DFT results

non-polar orthorhombic (Pbcn) Hf0.5Zr0.5O2 with S on 3.12% of the anion sites, stress-free, one quasi-random Hf16Zr16O62S2 cell by r2SCAN+rVV10 -> S effective coordination number 3.7, average bond length of S 2.531 angstrom